Calculated properties

antimony at the coincidence interface joining the (111) face of copper to the tantalum-terminated (0001) face of trigonal Ta2N, ground-state solute site, one solute per 0.72 nm² of interface, lattice-matched at 13:9 surface cells with a 13.9° twist, Ta2N strained by -1.2% and -1.2%
functional: r2SCAN
remark: an idealized interface, with no sites tried inside the Ta2N
shortest Sb-Cu distance from the solute: 2.61 angstrom
Bader charge of solute Sb: 0.05 e
Voronoi cell volume of the Sb solute: 13.0 Å³